DFT results

Compound; Space group; Method; CIE L*; CIELAB a*; Colour coordinate b*; Chroma C*
monoclinic Ga2MgPd8; C2/m, monoclinic; r²SCAN; 81; 1; 3; 3
orthorhombic BaRh3Si6; Cmcm, orthorhombic; r²SCAN; 74; 1; 1; 1
tetragonal BiSb2Sr; P4/mmm, tetragonal; r²SCAN+rVV10; 90; 2; 3; 3
NbPSe; Immm; r²SCAN; 74; -1; -4; 4